Simulation summary

Formula & Space group & Functional & Remark & E$_{f}$ [eV per atom] \\
\hline
Mg2HfZn6 & P6/mmm & vdW-DF & - & -0.2 \\
ordered In$_{0.25}$Ga$_{0.5}$Al$_{0.25}$Sb & I$\bar{4}$, tetragonal & DFT (r2SCAN) & - & -0.2 \\
Tl$_{3}$Cd$_{2}$Cl$_{7}$ & I4/mmm, tetragonal & SevenNet-0 (machine-learned potential) & - & -1.1 \\
CaLa & P-6m2 & DFT-LDA & - & 0.1 \\
TaPd2Ni & P4/mmm & DFT (PBEsol) & - & -0.3 \\
Cu2SnS2Se & Imm2 & PET-MAD-S 1.6 (machine-learned potential) & - & -0.4 \\
ThOHBr & R-3m & DFT-LDA & - & -2.6 \\
Hf$_{2}$PdIn & P4/mmm, tetragonal & WC & - & -0.4 \\
IrCoAl2 & Fm-3m & optB88-vdW & - & -0.8 \\
Ca2CdSnN & P4/mmm & hybrid DFT (HSE06) & doubtful: it includes the strain energy of another functional's geometry & -0.5 \\
NbMo3 & Fm-3m & RPA@r²SCAN & - & -0.1 \\
MoRh2Zn & Pmmm & rev-vdW-DF2 & doubtful: it includes the strain energy of another functional's geometry & -0.2 \\